Calculated properties

| Crystal | Case | Method | Remark | O 1s BE (vs. E$_{vac}$ of the adsorbate-free surface, one-point calibration to experiment) [eV] | O 1s binding energy shift relative to the substrate peak [eV] | Initial-state term of ΔE$_B$(O 1s) relative to the substrate line [eV] | O 1s final-state shift vs. the substrate line [eV] |
|---|---|---|---|---|---|---|---|
| HfO$_2$(001) (monoclinic, clean surface) | surface O atom (bonded to 2 Hf; 0.2 Å below the adsorbate-free surface's top heavy atom) beside intact adsorbed Hf(NMe2)4, coverage 0.95 per nm² | r2SCAN ΔSCF on r2SCAN+rVV10 geometries | its lab check passed, but had no case like this; the surface is metastable, as it has a lower form; partly dissociated, with a bond stretched by over 18%; includes a rearrangement of the slab | 534.99 | -1.05 | -0.99 | -0.06 |